Simulation summary

At the r²SCAN with HSE06 band edges level, interstitial Fe in silicon-I shows a transition level ε(+1/0) measured from the VBM of 0.47 eV and a transition level ε(+1/0) measured down from the CBM of 0.68 eV. When Si (Fd-3m) is measured, the defect level above the valence band is 0.4 eV (single crystal, for Fe, interstitial, donor) and the defect level below the conduction band is 0.78873 eV (single crystal, for Fe, donor, neutral interstitial Fe, 0/+, lowest of three series (Fe+ core in ground level), transmission and photothermal ionization).
According to r²SCAN, the (01-11) surface of strontium zinc niobate (Sr3ZnNb2O9) in P-3m1 (Sr3O3-terminated, with ZnNb2O6 beneath, from the bulk band edges) has an ionization energy of 4.49 eV.
According to r²SCAN, the (01-12) surface of Mn3V(PO4)6 in R3 (terminated by half a layer of O, with O beneath) has an average surface energy of 0.64 J/m2 and a mean direction-averaged surface stress (tensile positive) of 0.9 N/m.
At the r²SCAN+rVV10 level, the (100) surface of BiPtTe in P213 (BiTe-terminated, with 2 Pt beneath) shows a surface formation energy of 0.63 J/m2.
At the r²SCAN level, the (101) surface of BaRhN in P42/mmc (Ba-terminated, with RhN2 beneath) shows an electron work function of 2.22 eV.
At the r²SCAN with HSE06 band edges level, a Cr atom occupying a Ni lattice site in La2MgNiO6 in R-3 (remark: Its formation energy is below zero at every Fermi level, so either the crystal takes up this defect in bulk, or a competing phase that would limit it isn't listed) shows a zero-phonon transition energy for hole capture by the q = 0 defect of 1.45 eV, a relaxation energy for hole capture in charge state 0 of 0.58 eV, a mean phonon energy of the q → q + 1 hole-capture transition with q = 0 of 71 meV, a Huang–Rhys factor S (lower bound, hole capture, q = 0) of 8.1, a classical hole capture barrier from the configuration coordinate diagram (initial charge 0) of 0.33 eV and a PL peak position for radiative hole capture by the 0 charge state of 0.88 eV.
At the r²SCAN with HSE06 band edges level, a Ce atom occupying a Zr lattice site in monoclinic zirconium dioxide in P21/c (remark: further charges may be stable) shows a zero-phonon transition energy for hole capture by the q = -1 defect of 3.77 eV, a relaxation energy for hole capture in charge state -1 of 0.82 eV, a mean phonon energy of the q → q + 1 hole-capture transition with q = -1 of 78 meV, a Huang–Rhys factor S (lower bound, hole capture, q = -1) of 10.4, a classical hole capture barrier from the configuration coordinate diagram (initial charge -1) of 2.66 eV and a PL peak position for radiative hole capture by the -1 charge state of 2.95 eV.
According to r²SCAN, the (100) surface of cubic BTO in Pm-3m (TiO2-terminated, with BaO beneath, from the bulk band edges) has an electron affinity (EA) of 4.87 eV. As measured, BaTiO3 (phase not stated) has an electron affinity of 3.82 eV (conduction band minimum relative to vacuum).